DFT results

Q: What does PBEsol give for ordered LiGa0.5Al0.5O2 (C2/m)?
A: The mean bond length between the Li site and its 6 nearest neighbours is 2.122 Å.

Q: What does PBEsol give for Li2Cu2TeO6 (C2/m)?
A: The mean bond length between the Li site and its 6 nearest neighbours is 2.183 Å.

Q: What does PBEsol give for AuLiTe4 (P2/c)?
A: The mean bond length between the Li site and its 6 nearest neighbours is 2.954 Å.

Q: What does PBE give for Li4RuIrO6 (C2)?
A: The mean bond length between the Li site and its 6 nearest neighbours is 2.128 Å.